First-principles data

| compound | space group | system | functional | remark | result |
|---|---|---|---|---|---|
| α-cristobalite SiO2(101) with 4.9 single silanols per nm² | - | band of the torsion of OH bonded to Si (mixed with the rock of CH3 bonded to N; one mode per cell) at the reacting site after the step Hf-O-H* + Zr(NMe2)4 → Hf-O-Zr(NMe2)3* + HNMe2 (earlier: HfCl4 binds at O-H and loses Cl as HCl, then H2O replaces the grafted group's Cl with OH, releasing HCl (three times)), 1.6 nm² cell | r2SCAN+rVV10 | not checked against measurements; the product may have lower forms | infrared intensity (per cell, field normal to the surface) 0.1 km/mol |
| HfO2 (hafnium(IV) oxide) | Pca2_1 | La at the Hf position, net spin moment: 1 μB for charge 0, 0 μB for charge -1 | HISS | the same atoms are lower as another defect; this method missed its lab check | transition level above valence band (0/-1) 1.19 eV; transition level below conduction band (0/-1) 5.78 eV |
| alpha-aluminum(III) oxide | R-3c | pair made of the O vacancy and Ge at the Al position, net spin moment: 0 μB for charge +1, 1 μB for charge 0 | HSE06 + one-dimensional multiphonon theory | other routes probably dominate; depends on where the coupling is taken; such values missed their lab check badly, and real capture can be far faster | direct multiphonon capture cross-section at 300 K (electron capture at charge +1) 9.2e-16 cm²; direct multiphonon capture cross-section at 150 K (electron capture at charge +1) 1.3e-15 cm²; direct multiphonon capture cross-section at 450 K (electron capture at charge +1) 1e-15 cm²; direct multiphonon capture coefficient at 300 K (electron capture at charge +1) 1.7e-08 cm³/s; activation energy of the capture cross-section near 300 K (electron capture at charge +1) 0.00 eV |
| β-Si3N4(0001) with 6.0 F and 6.0 NH per nm² | - | ligand transfer F* + Hhfac → hfac* + HF, which hands hfac to a top Si atom (originally bonded to 3 N and 1 F), 1.50 nm² cell | r2SCAN+rVV10 | not checked against measurements; the product has a lower form | reaction energy (from the separated reactants to the separated products) 0.98 eV; desorption energy of the gaseous product 0.63 eV |
| amorphous In-Ga-Zn oxide (In:Ga:Zn = 1:3:2) | - | In atom (with a share of the trapped electrons; neighbours O at 2.06, 2.24 and 2.30 Å; nearest metal In at 2.91 Å; 1.34 Å from the defect) at an O vacancy (charge 0; the missing O was bonded to 2 In and 1 Ga; nearest metals In at 1.3 Å, In at 1.8 Å, Ga at 2.9 Å, Zn at 3.3 Å and Zn at 3.5 Å) | HSE06 on r2SCAN geometries | such values missed their lab check, which had only other elements; a learned potential made the glass | quadrupole coupling C_Q of ¹¹⁵In -434 MHz; field-gradient asymmetry η 0.29 |
| (110) surface of MgF2 | - | ligand transfer F* + SiCl3(CH3) → Cl* + SiFCl2(CH3), which hands Cl to a top Mg atom (originally bonded to 5 F), 1.58 nm² supercell | r2SCAN+rVV10 | this method missed its lab check on barriers | activation barrier (from the adsorbed state) 0.84 eV; transition-state energy (relative to the separated reactants) -0.10 eV; reverse barrier (from the adsorbed products) 0.59 eV |
| substrate-free alpha-Al2O3 film (R-3c corundum) with (01-12) orientation and 8 layers of cations | - | 1 lanthanum in place of aluminum per 97 Å² cell, second cation layer, clean surfaces, 2×2, Miller indices from a 4.8×4.8×13.0 Å cell | PBEsol on r2SCAN+rVV10 geometries | the same calculation in r2SCAN+rVV10 missed its lab check | segregation energy from the film's middle (negative if favorable) -0.971 eV per La |
| ordered Hf0.5Zr0.5O2 | P-1 | K at the Zr position, ordered alloy, under the most favorable growth conditions for the defect, Δμ_K = -2.19 eV and Δμ_Zr = -9.04 eV relative to the elemental phases | r2SCAN with HSE06 band edges + a polaron self-interaction correction | not checked against measurements | formation energy with Fermi level at valence band top (charge -2) 8.56 eV |
| SiO2 on the polar faces of 4H-SiC | - | C atom (bonded to 3 Si at 1.79 Å; 2.2 Å from the defect's centre; 3.9 Å into the 4H-SiC from the interface at the Si face (0001) of 4H-SiC) at a Si vacancy with added 2 H (charge -2; 3.4 Å into the 4H-SiC from the interface at the Si face (0001) of 4H-SiC) in a stack | HSE06 ΔSCF | atoms' shifts narrowly missed their lab check; one small model of the interface | core-level C 1s binding-energy shift (relative to the mean line inside the 4H-SiC without the defect) -2.59 eV |
| Ta2AlC | P63/mmc | Mo migration by the vacancy mechanism, on Al's site, paired with a vacancy of Al | PBEsol on r2SCAN geometries | the same calculation in r2SCAN missed its lab check | activation energy of diffusion at a fixed vacancy concentration 1.32 eV |
| reaction C2H2* → 2 CH* on Ru/Si-terminated CsCl-type RuSi(110) precovered with 14.4 Si per nm² | - | supercell area of 0.97 nm² | RPBE//rev-vdW-DF2 | the barrier may be too high, as the path starts above the reactants' lowest state; the surface itself rearranges | energy of the transition state relative to the gas-phase reactant 0.23 eV; energy of the transition state less that on the clean surface, both relative to the gas 0.02 eV |
| the gas-phase ligand exchange Cu(iPr-amd) + SiCl4 → CuCl + SiCl3N(C(CH3)(NCH(CH3)2))(CH(CH3)2) | - | iPr-amd: N,N'-diisopropylacetamidinate | transition-state theory with Eckart tunneling on ωB97M-V//ωB97X-D3(BJ) | not checked against measurements; overstated, as the saddle lies below the reactants; the pair may be trapped as a complex | log10 of the reaction probability per collision (100 °C, high-pressure limit) -6.3; log10 of the reaction probability per collision (200 °C, high-pressure limit) -6.4; log10 of the reaction probability per collision (300 °C, high-pressure limit) -6.4; log10 of the reaction probability per collision (400 °C, high-pressure limit) -6.4 |
| amorphous In-Ga-Zn oxide (In:Ga:Zn = 2:1:1) | - | O atom (bonded to 2 In, 1 Ga and 1 Zn; 2.37 Å from the defect) at an O vacancy holding one H (charge -1; as H on metal; the missing O was bonded to 3 In and 1 Zn; nearest metals Zn at 1.7 Å, In at 1.9 Å, In at 2.0 Å, In at 2.4 Å and Ga at 3.7 Å) | DFT (r2SCAN) | such values missed their lab check; a learned potential made the glass; it may ionize in a larger cell; metals trap two of the electrons, and in HSE06 such forms are almost never as stable as charge +1; the sign means little, as η is near 1 | quadrupole coupling C_Q of ¹⁷O 3.28 MHz; field-gradient asymmetry η 0.96 |
| gaseous HfCp(OH)2 | - | name: (cyclopentadienyl)dihydroxohafnium | G0W0@ωB97X-D3(BJ)//ωB97X-D3(BJ) | not checked against measurements | binding energy of occupied level 7 (counted from the highest, with levels of like energy grouped) 13.2 eV; binding energy of occupied level 8 (counted from the highest, with levels of like energy grouped) 13.4 eV; binding energy of occupied level 9 (counted from the highest, with levels of like energy grouped) 13.8 eV; binding energy of occupied level 10 (counted from the highest, with levels of like energy grouped) 16.2 eV; binding energy of occupied level 11 (counted from the highest, with levels of like energy grouped) 16.6 eV; binding energy of occupied level 12 (counted from the highest, with levels of like energy grouped) 17.6 eV |
| amorphous indium zinc oxide with an atomic In:Zn ratio of 5:1 | - | O atom (bonded to 4 In at 2.09 to 2.28 Å) (the lower in coupling of 2 such), non-defective cell, melt-quench realization 5 | DFT (r2SCAN) | such values missed their lab check; a learned potential made the glass | quadrupole coupling C_Q of ¹⁷O 1.42 MHz; field-gradient asymmetry η 0.75 |
| H-containing Si vacancy near the interface of Si2N2O on (001) Si | - | at a depth of 3.5 Å in the Si from interface 1 | hybrid DFT (HSE06) | one site in one model; a broken-symmetry spin state | net spin moment (charge state 0) 1 μB; length of the H atom's shortest bond, to Si (charge state 0) 1.492 Å; intrinsic atomic orbital (IAO) charge of the H atom (charge state 0) -0.08 e; largest Hirshfeld spin of one atom, on Si (charge state 0) 0.58 μB |
| 4H-carborundum | - | pair made of S at the C position and Mg at the Si position, 4H polytype, charge +1, spin 1/2, on the quasi-cubic site of C and the quasi-cubic site of Si, about C1 symmetry, nucleus: Si with 4 C at 1.87 to 1.91 Å, 1.87 Å from the atom with the most spin | DD-PBE0 on HSE06 geometries | the isotropic part lacks core polarization | isotropic ²⁹Si hyperfine coupling a 21.2 MHz; axial ²⁹Si hyperfine coupling b (A∥ = a + 2b) 0.25 MHz |
| reaction Ru(cod)(CO)3* → Ru(CO)3* + cod* on Ru(0001) precovered with 7.5 CO per nm² | - | 1.59 nm² cell, cod: 1,5-cyclooctadiene | rev-vdW-DF2 | this method missed its lab check on clean surfaces' barriers; a ligand is bound by another atom than usual; only an estimate, as no saddle converged | activation barrier from the adsorbed reactant 2.55 eV |
| TaN (tantalum(III) nitride) | Fm-3m | free-standing [110] nanowire (d = 0.59 nm), 8 atoms per unit cell, composition Ta4N4 | RPBE on rescaled r2SCAN geometries | - | largest atomic magnetic moment 0.29 μB; lowest atomic magnetic moment (negative if opposed to the largest) -0.29 μB; net sum of the atomic magnetic moments (per 8-atom cell) 0.00 μB |
| Si–O bond cleavage in Si(OH)3-OH via acid hydrolysis with H3O⁺ in water | - | 1 further explicit water, etchant at 1 mol/L, associative path | LC-ωPBE-D3(BJ)/SMD//B3LYP-D4 | this method missed its lab check; in ωB97M-V/SMD it lies below a neighboring minimum, so is no barrier from that side; with so few waters the separated reactants lie too high, so the etchant seems too reactive | Gibbs energy of the first transition state relative to the separated reactants (Si-O forms and H transfer, 25 °C) 59.2 kJ/mol; Gibbs energy of the second transition state relative to the separated reactants (Si-O breaks and H transfer, 25 °C) 59.3 kJ/mol |
| amorphous indium gallium oxide with an atomic In:Ga ratio of 3:1 | - | O atom (bonded to 3 In and 1 Ga; 2.59 Å from the defect) at interstitial H (charge -1; as H on metal; nearest metals In at 1.8 Å, In at 2.3 Å, Ga at 2.4 Å, Ga at 2.6 Å and Ga at 2.9 Å) | DFT (r2SCAN) | such values missed their lab check; a learned potential made the glass; it may ionize in a larger cell; usually not the lowest form at this charge | quadrupole coupling C_Q of ¹⁷O -2.13 MHz; field-gradient asymmetry η 0.73 |
| a-InGaZnO (In:Ga:Zn = 2:1:3) | - | In atom (bonded to 5 O; to 6 O without the defect; 2.36 Å from the defect) at an O vacancy (charge 0; the missing O was bonded to 2 In and 2 Zn; nearest metals In at 1.3 Å, Zn at 2.1 Å, In at 2.4 Å, Zn at 3.1 Å and Zn at 3.1 Å) | HSE06 on r2SCAN geometries | such values missed their lab check, which had only other elements; a learned potential made the glass | quadrupole coupling C_Q of ¹¹⁵In 153 MHz |
| bare Pd(111) slab | - | C atom (in C6H14NSi; bonded to 3 H and C; one of 4 alike) of reacted SiH3(NiPr2) (split into C6H14NSi (on Pd) and 3 × H (on Pd)), coverage = 0.95/nm2 | r2SCAN+rVV10 | other products may be lower | bond length C-H 1.09 Å; bond length C-C 1.53 Å; height above the adsorbate-free surface's top heavy atom 3.9 Å |
| Ta2C (ditantalum carbide) | P-3m1 | Pd_i diffusion | DFT (r2SCAN) | - | Bader charge of Pd (at the transition state) -1.24 e; magnetic moment of Pd (at the transition state) 0 μB; relaxation volume (at the transition state) 25.8 Å³; shortest Pd-Ta distance (at the transition state) 2.16 Å |
| amorphous In-Zn oxide (In:Zn = 1:1) | - | Zn atom (bonded to 4 O at 1.94 to 2.02 Å), defect-free, quenched sample 7 | HSE06 on r2SCAN geometries | such values missed their lab check; a learned potential made the glass | quadrupole coupling C_Q of ⁶⁷Zn 28.0 MHz |
| rutile SnO2 | P42/mnm | In on Sn's site next to In on Sn's site, charge -1, spin 1/2, about Cs symmetry, nucleus: In with 6 O at 2.09 to 2.25 Å, part of the defect, 2.25 Å from the atom with the most spin | r2SCAN on HSE06 geometries | - | quadrupole coupling eQVzz/h of ¹¹⁵In 132 MHz; net spin on the atom (in its Voronoi cell) -0.005 electrons |
| InGaZnO4 (amorphous, surface OH: 6.9 nm⁻²) | - | band of the Mo-O stretch of O bonded to Ga and Mo (mixed with the Ga-O stretch of O bonded to Ga and Mo; bend of OH bonded to two Zn; one mode per cell) at the reacting site before the step O-MoO2Cl* + H2O → O-MoO2(OH)* + HCl (earlier: MoO2Cl2 binds at O-H and loses Cl as HCl), 1.2 nm² surface cell | r2SCAN+rVV10 | such values missed their lab check in r2SCAN+rVV10; one small patch, and a learned potential made the glass | harmonic wavenumber 841 cm-1; harmonic wavenumber with D in place of H 838 cm-1 |
| α-molybdic anhydride | Pnma | Al interstitial | DD-RSH-CAM | a lower state may be missing; a less sure level; this method missed its lab check on levels | zero phonon line (hole capture at charge +2) 2.78 eV; relaxation energy (hole capture at charge +2) 0.84 eV; mean phonon energy (hole capture at charge +2) 91 meV; lower bound on the Huang Rhys factor (hole capture at charge +2) 9.2; classical barrier to nonradiative capture (hole capture at charge +2) 1.13 eV; emission peak if radiative (hole capture at charge +2) 1.94 eV |
| SiCl4 on Ni/Si-terminated NiSi(111) with 1.9 dmap nm⁻² preadsorbed | - | 1.54 nm² cell, dmap: 1-dimethylamino-2-propoxide | rev-vdW-DF2 | the layer has a lower arrangement that the search missed | longest Cl-Si bond length within the adsorbate 2.05 Å |
| a-InGaZnO (In:Ga:Zn = 1:3:6) | - | Zn atom (neighbours O at 1.91, 1.99, 2.00 and 2.07 Å; nearest metal Ga at 2.96 Å; 2.43 Å from the defect) at interstitial H (charge +1; as a hydroxyl; nearest metals Zn at 2.3 Å, Zn at 2.4 Å, Zn at 2.5 Å, Zn at 2.6 Å and In at 2.8 Å) | LAK on r2SCAN geometries | such values missed their lab check; a learned potential made the glass; includes a lasting rearrangement of the glass | quadrupole coupling C_Q of ⁶⁷Zn 15.9 MHz; field-gradient asymmetry η 0.35 |
| gas-phase addition WO2Cl2 + SiCl(CH3)3 → WO(Si(CH3)3(O))Cl3 | - | - | PW6B95-D3(BJ)//ωB97X-D3(BJ) | not checked against measurements | reaction enthalpy at 298 K -74.1 kJ/mol |
| a-InGaZnO (In:Ga:Zn = 1:1:4) | - | Zn atom (bonded to 4 O; 3.85 Å from the defect) at interstitial H (charge -1; as a hydroxyl; nearest metals Zn at 2.5 Å, Zn at 2.5 Å, Zn at 2.5 Å, Zn at 2.8 Å and Ga at 3.2 Å) | HSE06 on r2SCAN geometries | such values missed their lab check; a learned potential made the glass; it may ionize in a larger cell; metals trap two of the electrons, and in HSE06 such forms are almost never as stable as charge +1 | quadrupole coupling C_Q of ⁶⁷Zn 21.2 MHz |